DFT results

We ran r²SCAN+rVV10 on Ca2BiCl (R-3m) and found that its min. optical phonon freq. (Γ point) is 54 cm-1 and its maximum phonon frequency ω_max at Γ (with NAC) is 207 cm-1.